Within HSE06, Cs2NaAl3F12(01-12) (space group R-3m) (outermost layer 2 F, subsurface F, from the bulk band edges) is found to have an electron affinity of 0.90 eV.

H-type La2Si2O7(010) (space group P-1) (outermost layer O, subsurface SiO, from the bulk band edges) was studied in HSE06, where its electron affinity equals 1.10 eV.

Within HSE06, ScRhZn4(111) (space group F-43m) (outermost layer Sc, subsurface Zn, from the bulk band edges) is found to have an electron affinity of 2.80 eV.

BaAu2S2(001) (space group I4_1/amd) (outermost layer a half-occupied layer of BaS2, subsurface 2 Au, from the bulk band edges) was studied in HSE06, where its electron affinity equals 2.77 eV.

Bi2Te2O7(001) (space group C2/m) (outermost layer a half-occupied layer of O, subsurface Te, from the bulk band edges) was studied in HSE06, where its electron affinity equals 2.12 eV.

Within r2SCAN, Mg3Sn2O7(100) (space group Cmc2_1) (outermost layer O, subsurface Mg, from the bulk band edges) is found to have an electron affinity of 3.71 eV.

The (01-12) surface of Ba4HfO6 (space group R-3c) (ending in O over 2 Ba, O, O, Ba and O, from the bulk band edges) was studied in HSE06, where its electron affinity equals -1.07 eV.

BaCu2S2(210) (space group Pnma) (outermost layer Cu, subsurface Cu and Ba, from the bulk band edges) was studied in HSE06, where its electron affinity equals 2.19 eV.

Within r2SCAN+rVV10, AgZn2InTe4(110) (space group I-42m) (outermost layer Zn2Te2, subsurface AgInTe2, from the bulk band edges) is found to have an electron affinity of 4.27 eV.

Within HSE06, the (110) surface of ZrSi2O6 (space group C2/c) (ending in O over ZrO, from the bulk band edges) is found to have an electron affinity of 1.42 eV.

Within HSE06, the (10-11) surface of Y3InO6 (space group R-3) (ending in half a plane of In over YO, from the bulk band edges) is found to have an electron affinity of 1.33 eV.

BaVN2(041) (space group Cmce) (outermost layer Ba, subsurface a half-occupied layer of N and 2 N, from the bulk band edges) was studied in HSE06, where its electron affinity equals 0.83 eV.